Calculated properties

Calculations on a surface Si atom (bonded to 3 C, and to O of the adsorbate; level with the adsorbate-free surface's top heavy atom; one of 2 alike) beside reacted acetic acid (split into C2H3O2 (on C and Si) and H (on C)) on clean (11-20) surface of the 4H polytype of SiC (adsorption density 0.93 nm⁻²) with r²SCAN on r²SCAN+rVV10 geometries (remark: other products may be lower) yield a ground-state q_Bader(Si) of 2.90 e, a Bader charge of Si with the core hole (hole charge included) of 2.22 e and a spread of initial-state Si 2p3/2 binding-energy shifts over like sites (maximum minus minimum) of 0.28 eV.
With r²SCAN on r²SCAN+rVV10 geometries, we obtain for a Si atom (in H5O3Si2; bonded to 3 H and Si) of the adsorbed product of the step O-SiH2(SiH3)* + O3 → O-SiH(SiH3)(OOOH)* (earlier: Si3H8 binds at O-H and loses SiH3 as SiH4) on α-cristobalite SiO2(101) with 4.9 single silanols per nm² (coverage 0.61 per nm²) (remark: the product may have lower forms) a ground-state q_Bader(Si) of 2.10 e, a Bader charge of Si with the core hole (hole charge included) of 0.82 e and an adsorbate Bader electron gain in the core-hole state (overstates charge transfer) of 0.09.
With r²SCAN on r²SCAN+rVV10 geometries, we obtain for a Si atom (in H3OSi; bonded to 2 H and O, and to 2 O of the surface) of the adsorbed product of the step O-SiH2(NHtBu)* + H2O → O-SiH2(OH)* + tBuNH2 (earlier: SiH2(NHtBu)2 binds at O-H and loses NHtBu as tBuNH2) on hydroxylated monoclinic HfO2(-111), with 2.3 terminal OH and 2.3 bridging OH per nm² (coverage 0.76 per nm²) (remark: the product may have lower forms) a ground-state q_Bader(Si) of 3.01 e, a Bader charge of Si with the core hole (hole charge included) of 2.70 e and an adsorbate Bader electron gain in the core-hole state (overstates charge transfer) of 0.49.
With r²SCAN on r²SCAN+rVV10 geometries, we obtain for a surface Si atom (bonded to 3 N, and to C of the adsorbate; 0.3 Å below the adsorbate-free surface's top heavy atom) beside reacted Mo(CO)6 (split into C5MoO5 (on N and Si) and CO (on N and Si)) on clean β-Si3N4(0001) surface (adsorption density 0.67 nm⁻²) (remark: the surface is metastable, as it has a lower form; other products may be lower) a ground-state q_Bader(Si) of 2.90 e and a Bader charge of Si with the core hole (hole charge included) of 2.44 e.
With r²SCAN on r²SCAN+rVV10 geometries, we obtain for a Si atom (in Cl2HSi; bonded to H and 2 Cl, and to O of the surface) of reacted SiHCl3 (split into Cl2HSi (on O) and Cl (on Zn)) on fluorinated ZnO(10-10) surface of wurtzite, 11.9 F per nm² (adsorption density 0.75 nm⁻²) (remark: the surface is metastable, as it has a lower form; other products may be lower) a ground-state q_Bader(Si) of 2.91 e, a Bader charge of Si with the core hole (hole charge included) of 2.47 e and an adsorbate Bader electron gain in the core-hole state (overstates charge transfer) of 0.30.